| formula | space group | method | result |
|---|---|---|---|
| CrB-type VB | Cmcm | r2SCAN | percent a-axis strain at 1% volumetric strain 0.37; axial strain εb (%) at a volume strain of 1% 0.32; axial strain εc (%) at a volume strain of 1% 0.31 |
| Mn(SeO3)2 (manganese(IV) selenite) | P21/c, No. 14 | r²SCAN+U | percent a-axis strain at 1% volumetric strain 0.08; axial strain εb (%) at a volume strain of 1% 0.72; axial strain εc (%) at a volume strain of 1% 0.20 |
| Na5Ho4Si4O16F | I-4, No. 82 | r2SCAN | percent a-axis strain at 1% volumetric strain 0.36; axial strain εc (%) at a volume strain of 1% 0.29 |
| Ag3Sb | Pmmn, No. 59 | r2SCAN | percent a-axis strain at 1% volumetric strain 0.24; axial strain εb (%) at a volume strain of 1% 0.32; axial strain εc (%) at a volume strain of 1% 0.44 |
| sulphotsumoite (Bi3Te2S) | - | r²SCAN+rVV10 | percent a-axis strain at 1% volumetric strain 0.13; axial strain εc (%) at a volume strain of 1% 0.74 |
| Ba2ZnSi2O7 | C2/c, No. 15 | r2SCAN | percent a-axis strain at 1% volumetric strain 0.27; axial strain εb (%) at a volume strain of 1% 0.39; axial strain εc (%) at a volume strain of 1% 0.27 |
| Ba2LaTaO6 | C2/m, No. 12 | r2SCAN | percent a-axis strain at 1% volumetric strain 0.34; axial strain εb (%) at a volume strain of 1% 0.38; axial strain εc (%) at a volume strain of 1% 0.25 |
| Mg2NiO4 | Imma, No. 74 | r²SCAN+U | percent a-axis strain at 1% volumetric strain 0.31; axial strain εb (%) at a volume strain of 1% 0.39; axial strain εc (%) at a volume strain of 1% 0.30 |
| AgZn2InTe4 | I-42m, No. 121 | r²SCAN+rVV10 | percent a-axis strain at 1% volumetric strain 0.35; axial strain εc (%) at a volume strain of 1% 0.31 |
| Y3Ag2Al7 | R-3m, No. 166 | r2SCAN | percent a-axis strain at 1% volumetric strain 0.35; axial strain εc (%) at a volume strain of 1% 0.30 |
| LaY7O12 | C2/c | r2SCAN | percent a-axis strain at 1% volumetric strain 0.33; axial strain εb (%) at a volume strain of 1% 0.33; axial strain εc (%) at a volume strain of 1% 0.34 |
| Li2O (lithia) | Pnma, No. 62 | r2SCAN | percent a-axis strain at 1% volumetric strain 0.26; axial strain εb (%) at a volume strain of 1% 0.37; axial strain εc (%) at a volume strain of 1% 0.37 |
| TiTaN2 | P4/mmm, No. 123 | r2SCAN | percent a-axis strain at 1% volumetric strain 0.34; axial strain εc (%) at a volume strain of 1% 0.32 |
| monoclinic Nb6C5 | - | r2SCAN | percent a-axis strain at 1% volumetric strain 0.35; axial strain εb (%) at a volume strain of 1% 0.33; axial strain εc (%) at a volume strain of 1% 0.33 |
| CuAl2-type Ta2Ni | - | r2SCAN | percent a-axis strain at 1% volumetric strain 0.33; axial strain εc (%) at a volume strain of 1% 0.33 |
| Ba2Ta2O7 | Cmcm, No. 63 | r2SCAN | percent a-axis strain at 1% volumetric strain 0.12; axial strain εb (%) at a volume strain of 1% 0.70; axial strain εc (%) at a volume strain of 1% 0.18 |
| Li3As (trilithium arsenide) | P63/mmc, No. 194 | r2SCAN | percent a-axis strain at 1% volumetric strain 0.32; axial strain εc (%) at a volume strain of 1% 0.36 |
| CoNiSi | Pnma | r2SCAN | percent a-axis strain at 1% volumetric strain 0.44; axial strain εb (%) at a volume strain of 1% 0.27; axial strain εc (%) at a volume strain of 1% 0.28 |
| ordered In0.25Al0.75N | Cm, No. 8 | r2SCAN | percent a-axis strain at 1% volumetric strain 0.34; axial strain εb (%) at a volume strain of 1% 0.34; axial strain εc (%) at a volume strain of 1% 0.33 |
| K6Na3AlSb4 | P63/mmc, No. 194 | r²SCAN+rVV10 | percent a-axis strain at 1% volumetric strain 0.33; axial strain εc (%) at a volume strain of 1% 0.34 |
| LiGa(NH2)4 | P21, No. 4 | r²SCAN+rVV10 | percent a-axis strain at 1% volumetric strain 0.23; axial strain εb (%) at a volume strain of 1% 0.40; axial strain εc (%) at a volume strain of 1% 0.38 |
| Sr2Hf3S8 | C2/m, No. 12 | r²SCAN+rVV10 | percent a-axis strain at 1% volumetric strain 0.43; axial strain εb (%) at a volume strain of 1% 0.38; axial strain εc (%) at a volume strain of 1% 0.23 |
| Ge2Te2Se | Cmc21, No. 36 | r²SCAN+rVV10 | percent a-axis strain at 1% volumetric strain 0.27; axial strain εb (%) at a volume strain of 1% 0.37; axial strain εc (%) at a volume strain of 1% 0.36 |
| La7Mo7O30 | R-3, No. 148 | r²SCAN+U | percent a-axis strain at 1% volumetric strain 0.38; axial strain εc (%) at a volume strain of 1% 0.24 |